Simulation summary

1. monoclinic ZrO2 (P21/c), Ni substituting for Zr (Ni_{Zr}), charge +1, spin 1/2, about C1 symmetry, nucleus: Zr with 7 O at 2.04 to 2.42 Å, 2.42 Å from the atom with the most spin: r2SCAN on HSE06 geometries (remark: hardly checked against measurements for such a metal; a lower, rearranged state exists; the isotropic part is numerically unsure by about 3 MHz; the isotropic part lacks core polarization; in a test radical the isotropic part was over 25% off the all-electron value) isotropic component of the ⁹¹Zr hyperfine tensor 6.59 MHz